Q: What does DFT (PBEsol) give for NiIr$_{7}$ in Fm$\bar{3}$m?
A: The current-weighted MFP at room temperature is 6.0 nm and the current polarization (j$_{maj}$ − j$_{min}$)/(j$_{maj}$ + j$_{min}$) is -1 %.